Cu [Fm-3m, #225], gold as a solute on the (111) face, unreconstructed, with the A step (close-packed, with a square microfacet), on the vicinal (557) surface with terraces 12.4 Å wide, one Au per 7.6 Å of step, with Au as an adatom on the terrace, in an hcp hollow by GGA-PBEsol (remark: not checked against measurements; on a coarse k-mesh) => relative energy ΔE with respect to the preferred terrace adatom site 0.05 eV